First-principles data

| formula | system | theory | remark | initial-state O 1s binding-energy shift (relative to its element's mean in the defect-free film) [eV] | initial-state O 1s binding-energy shift (relative to the same atom without the defect) [eV] |
|---|---|---|---|---|---|
| amorphous In-Zn oxide (In:Zn = 5:1) | O atom (bonded to 3 In and 1 Zn; 3.67 Å from the defect) at interstitial H (charge -1; as a hydroxyl; nearest metals Zn at 2.2 Å, In at 2.4 Å, In at 2.5 Å, In at 2.7 Å and In at 3.1 Å) | DFT-r2SCAN | not checked against measurements; a learned potential made the glass; the structure isn't a minimum in HSE06; it may ionize in a larger cell; metals trap two of the electrons, and in HSE06 such forms are almost never as stable as charge +1; includes a lasting rearrangement of the glass; without the cell's charged background, about 0.2 eV higher per unit of positive charge; with the core hole its sign may differ | 0.06 | 0.06 |
| amorphous In-Ga-Zn oxide (In:Ga:Zn = 4:1:1) | O atom (bonded to 4 In; 3.70 Å from the defect) at interstitial H (charge +1; as a hydroxyl; nearest metals Zn at 2.4 Å, Ga at 2.5 Å, In at 2.6 Å, In at 2.8 Å and In at 2.9 Å) | DFT-r2SCAN | not checked against measurements; a learned potential made the glass; without the cell's charged background, about 0.2 eV higher per unit of positive charge; with the core hole its sign may differ | 0.33 | 0.03 |
| amorphous gallium zinc oxide with an atomic Ga:Zn ratio of 1:2 | O atom (bonded to 1 Ga and 3 Zn; 2.88 Å from the defect) at interstitial H (charge -1; as a hydroxyl; nearest metals Ga at 2.3 Å, Zn at 2.4 Å, Zn at 2.6 Å, Zn at 2.7 Å and Zn at 3.0 Å) | DFT-r2SCAN | not checked against measurements; a learned potential made the glass; metals trap two of the electrons, and in HSE06 such forms are almost never as stable as charge +1; includes a lasting rearrangement of the glass; without the cell's charged background, about 0.2 eV higher per unit of positive charge; with the core hole its sign may differ | -0.30 | 0.03 |
| amorphous phase of In-Ga-Zn-O with 1:2:1 cation stoichiometry | O atom (neighbours Ga at 1.81 Å (which has 4 O), Zn at 1.83 Å (3 O), Zn at 1.96 Å (4 O); 2.87 Å from the defect) at an O vacancy (charge +2; the missing O was bonded to 1 In, 1 Ga and 1 Zn; nearest metals Zn at 2.4 Å, Ga at 2.8 Å, In at 2.9 Å, Ga at 3.1 Å and Ga at 3.2 Å) | DFT-r2SCAN | not checked against measurements; a learned potential made the glass; without the cell's charged background, about 0.2 eV higher per unit of positive charge; with the core hole its sign may differ | 0.32 | 0.69 |
| amorphous indium gallium oxide with an atomic In:Ga ratio of 1:2 | O atom (bonded to 1 In and 3 Ga; 2.86 Å from the defect) at an O vacancy holding two H (charge 0; as two H on metals; the missing O was bonded to 2 In and 1 Ga; nearest metals Ga at 1.9 Å, Ga at 2.7 Å, In at 2.9 Å, Ga at 3.2 Å and In at 3.3 Å) | DFT-r2SCAN | not checked against measurements; a learned potential made the glass; with the core hole its sign may differ | -0.09 | -0.09 |
| amorphous In-Ga oxide (In:Ga = 1:5) | O atom (bonded to 1 In and 2 Ga; 2.75 Å from the defect) at interstitial H (charge -1; as a hydroxyl; nearest metals Ga at 2.6 Å, Ga at 2.7 Å, Ga at 2.8 Å, Ga at 2.9 Å and Ga at 3.0 Å) | DFT-r2SCAN | not checked against measurements; a learned potential made the glass; metals trap two of the electrons, and in HSE06 such forms are almost never as stable as charge +1; includes a lasting rearrangement of the glass; without the cell's charged background, about 0.2 eV higher per unit of positive charge; with the core hole its sign may differ | -0.19 | -0.40 |
| amorphous phase of In-Ga-Zn-O with 2:1:2 cation stoichiometry | O atom (neighbours Zn at 2.01 Å (which has 4 O), In at 2.07 Å (4 O), In at 2.23 Å (6 O), In at 2.30 Å (6 O); 3.77 Å from the defect) at an O vacancy holding one H (charge -1; as H on metal; the missing O was bonded to 2 In and 1 Ga; nearest metals Ga at 1.6 Å, In at 1.6 Å, In at 2.8 Å, Ga at 3.2 Å and Zn at 3.5 Å) | DFT-r2SCAN | not checked against measurements; a learned potential made the glass; it may ionize in a larger cell; metals trap two of the electrons, and in HSE06 such forms are almost never as stable as charge +1; without the cell's charged background, about 0.2 eV higher per unit of positive charge; with the core hole its sign may differ | 0.59 | 0.46 |
| amorphous indium gallium oxide with an atomic In:Ga ratio of 1:1 | O atom (bonded to 1 In and 2 Ga; 3.07 Å from the defect) at an O vacancy (charge +2; the missing O was bonded to 2 In and 1 Ga; nearest metals In at 1.9 Å, In at 2.3 Å, Ga at 2.6 Å, Ga at 3.1 Å and In at 3.2 Å) | DFT-r2SCAN | not checked against measurements; a learned potential made the glass; without the cell's charged background, about 0.2 eV higher per unit of positive charge; with the core hole its sign may differ | 0.14 | 0.02 |
| amorphous In-Ga oxide (In:Ga = 3:1) | O atom (bonded to 2 In and 1 Ga; 3.00 Å from the defect) at interstitial H (charge -1; as H on metal; nearest metals In at 1.7 Å, In at 2.1 Å, In at 2.9 Å, Ga at 3.0 Å and In at 3.6 Å) | DFT-r2SCAN | not checked against measurements; a learned potential made the glass; usually not the lowest form at this charge; includes a lasting rearrangement of the glass; without the cell's charged background, about 0.2 eV higher per unit of positive charge; with the core hole its sign may differ | -0.24 | 0.01 |
| amorphous gallium zinc oxide with an atomic Ga:Zn ratio of 5:1 | O atom (bonded to 2 Ga and 1 Zn; 2.71 Å from the defect) at an O vacancy holding one H (charge +1; as H on metal; the missing O was bonded to 3 Ga; nearest metals Ga at 1.6 Å, Ga at 1.9 Å, Ga at 2.3 Å, Ga at 3.2 Å and Ga at 3.6 Å) | DFT-r2SCAN | not checked against measurements; a learned potential made the glass; includes a lasting rearrangement of the glass; without the cell's charged background, about 0.2 eV higher per unit of positive charge; with the core hole its sign may differ | -0.03 | -0.12 |
| amorphous gallium zinc oxide with an atomic Ga:Zn ratio of 2:1 | O atom (bonded to 3 Ga; 3.67 Å from the defect) at an O vacancy (charge +2; the missing O was bonded to 3 Ga; nearest metals Ga at 1.7 Å, Ga at 1.9 Å, Ga at 2.5 Å, Ga at 3.3 Å and Zn at 3.3 Å) | DFT-r2SCAN | not checked against measurements; a learned potential made the glass; includes a lasting rearrangement of the glass; without the cell's charged background, about 0.2 eV higher per unit of positive charge; with the core hole its sign may differ | -0.61 | -0.10 |
| amorphous In$_{2}$O$_{3}$ | O atom (bonded to 4 In; 3.82 Å from the defect) at interstitial H (charge -1; as a hydroxyl; nearest metals In at 2.6 Å, In at 2.7 Å, In at 2.7 Å, In at 2.9 Å and In at 3.5 Å) | DFT-r2SCAN | not checked against measurements; a learned potential made the glass; it may ionize in a larger cell; metals trap two of the electrons, and in HSE06 such forms are almost never as stable as charge +1; includes a lasting rearrangement of the glass; without the cell's charged background, about 0.2 eV higher per unit of positive charge; with the core hole its sign may differ | 0.37 | -0.17 |
| amorphous phase of In-Ga-Zn-O with 4:2:3 cation stoichiometry | O atom (bonded to 3 In; 3.11 Å from the defect) at an O vacancy with one H 2.7 Å away (charge -1; as H on metal; the missing O was bonded to 1 In, 1 Ga and 1 Zn; the metals nearest to the vacant site are Zn at 1.8 Å, In at 1.8 Å, In at 2.8 Å, In at 2.9 Å and Ga at 3.1 Å) | DFT-r2SCAN | not checked against measurements; a learned potential made the glass; metals trap two of the electrons, and in HSE06 such forms are almost never as stable as charge +1; without the cell's charged background, about 0.2 eV higher per unit of positive charge; with the core hole its sign may differ | -0.33 | -0.15 |
| amorphous indium gallium oxide with an atomic In:Ga ratio of 2:1 | O atom (bonded to 3 In and 1 Ga; 3.11 Å from the defect) at interstitial H (charge -1; as a hydroxyl; nearest metals In at 2.4 Å, In at 2.5 Å, In at 2.5 Å, In at 2.6 Å and Ga at 3.0 Å) | DFT-r2SCAN | not checked against measurements; a learned potential made the glass; metals trap two of the electrons, and in HSE06 such forms are almost never as stable as charge +1; includes a lasting rearrangement of the glass; without the cell's charged background, about 0.2 eV higher per unit of positive charge; with the core hole its sign may differ | -0.20 | -0.27 |
| amorphous phase of In-Ga-Zn-O with 1:1:2 cation stoichiometry | O atom (bonded to 1 In, 1 Ga and 1 Zn; 3.24 Å from the defect) at interstitial H (charge -1; as a hydroxyl; nearest metals Zn at 2.2 Å, In at 2.4 Å, Zn at 2.4 Å, Zn at 2.7 Å and Zn at 3.0 Å) | DFT-r2SCAN | not checked against measurements; a learned potential made the glass; it may ionize in a larger cell; metals trap two of the electrons, and in HSE06 such forms are almost never as stable as charge +1; without the cell's charged background, about 0.2 eV higher per unit of positive charge; with the core hole its sign may differ | -0.42 | 0.10 |
| amorphous phase of In-Ga-Zn-O with 3:2:1 cation stoichiometry | O atom (bonded to 1 In and 2 Ga; 2.80 Å from the defect) at interstitial H (charge -1; as a hydroxyl; nearest metals Ga at 2.3 Å, Zn at 2.6 Å, In at 2.7 Å, Ga at 2.7 Å and Ga at 3.0 Å) | DFT-r2SCAN | not checked against measurements; a learned potential made the glass; it may ionize in a larger cell; metals trap two of the electrons, and in HSE06 such forms are almost never as stable as charge +1; without the cell's charged background, about 0.2 eV higher per unit of positive charge; with the core hole its sign may differ | 0.64 | 0.44 |
| amorphous phase of In-Ga-Zn-O with 2:3:1 cation stoichiometry | O atom (bonded to 3 In; 3.58 Å from the defect) at an O vacancy holding one H (charge -1; as H on metal; the missing O was bonded to 2 In and 1 Ga; nearest metals In at 1.6 Å, Ga at 2.4 Å, In at 2.4 Å, Ga at 2.8 Å and Zn at 3.1 Å) | DFT-r2SCAN | not checked against measurements; a learned potential made the glass; metals trap two of the electrons, and in HSE06 such forms are almost never as stable as charge +1; without the cell's charged background, about 0.2 eV higher per unit of positive charge; with the core hole its sign may differ | -0.59 | -0.20 |
| amorphous phase of In-Ga-Zn-O with 1:3:2 cation stoichiometry | O atom (bonded to 1 In, 1 Ga and 1 Zn; 2.94 Å from the defect) at an O vacancy with one H 3.8 Å away (charge -1; as H on metal; the missing O was bonded to 3 Ga; the metals nearest to the vacant site are Ga at 1.4 Å, In at 2.1 Å, Zn at 2.4 Å, Ga at 3.3 Å and Ga at 3.4 Å) | DFT-r2SCAN | not checked against measurements; a learned potential made the glass; metals trap two of the electrons, and in HSE06 such forms are almost never as stable as charge +1; without the cell's charged background, about 0.2 eV higher per unit of positive charge; with the core hole its sign may differ | -0.29 | -0.11 |
| amorphous phase of In-Ga-Zn-O with 1:3:6 cation stoichiometry | O atom (bonded to 1 Ga and 2 Zn; 3.11 Å from the defect) at an O vacancy holding two H (charge +2; as one H on metal and a hydroxyl; the missing O was bonded to 1 Ga and 3 Zn; nearest metals Ga at 1.6 Å, Zn at 2.1 Å, Zn at 2.1 Å, Zn at 2.6 Å and In at 3.4 Å) | DFT-r2SCAN | not checked against measurements; a learned potential made the glass; without the cell's charged background, about 0.2 eV higher per unit of positive charge; with the core hole its sign may differ | -0.14 | 0.08 |
| amorphous gallium zinc oxide with an atomic Ga:Zn ratio of 1:5 | O atom (bonded to 1 Ga and 2 Zn; 1.61 Å from the defect) at interstitial H (charge +1; as a hydroxyl; nearest metals Ga at 2.4 Å, Zn at 2.4 Å, Zn at 2.5 Å, Ga at 2.6 Å and Zn at 2.7 Å) | DFT-r2SCAN | not checked against measurements; a learned potential made the glass; without the cell's charged background, about 0.2 eV higher per unit of positive charge; with the core hole its sign may differ | 0.03 | 0.13 |
| amorphous phase of In-Ga-Zn-O with 2:1:1 cation stoichiometry | O atom (bonded to 3 In and 1 Zn; 2.61 Å from the defect) at interstitial H (charge -1; as H on metal; nearest metals In at 1.8 Å, Ga at 1.9 Å, Ga at 2.7 Å, Ga at 3.2 Å and In at 3.2 Å) | DFT-r2SCAN | not checked against measurements; a learned potential made the glass; the structure isn't a minimum in HSE06; usually not the lowest form at this charge; includes a lasting rearrangement of the glass; without the cell's charged background, about 0.2 eV higher per unit of positive charge; with the core hole its sign may differ | -0.09 | -0.24 |
| amorphous In-Zn oxide (In:Zn = 1:5) | O atom (bonded to 2 In and 1 Zn; 3.64 Å from the defect) at interstitial H (charge +1; as a hydroxyl; nearest metals Zn at 2.3 Å, Zn at 2.4 Å, Zn at 2.8 Å, Zn at 2.8 Å and Zn at 2.8 Å) | DFT-r2SCAN | not checked against measurements; a learned potential made the glass; without the cell's charged background, about 0.2 eV higher per unit of positive charge; with the core hole its sign may differ | -0.36 | -0.08 |
| amorphous gallium zinc oxide with an atomic Ga:Zn ratio of 1:1 | O atom (bonded to 1 Ga and 2 Zn; 3.24 Å from the defect) at an O vacancy holding two H (charge +2; as one H on metal and a hydroxyl; the missing O was bonded to 2 Ga and 1 Zn; nearest metals Zn at 1.7 Å, Ga at 1.8 Å, Ga at 3.0 Å, Ga at 3.1 Å and Ga at 3.6 Å) | DFT-r2SCAN | not checked against measurements; a learned potential made the glass; includes a lasting rearrangement of the glass; without the cell's charged background, about 0.2 eV higher per unit of positive charge; with the core hole its sign may differ | 0.06 | 0.12 |
| low-density non-crystalline InGaZnO$_{4}$ (mass density 5.53 g/cm³) | O atom (bonded to 2 In, 1 Ga and 1 Zn; 2.79 Å from the defect) at two interstitial H from a split H2 (charge 0; as one H on metal and a hydroxyl; the metals nearest to either H are Zn at 1.6 Å, Ga at 2.4 Å, Zn at 2.5 Å, Ga at 2.6 Å and Zn at 2.7 Å) | DFT-r2SCAN | not checked against measurements; a learned potential made the glass; with the core hole its sign may differ | 0.02 | -0.49 |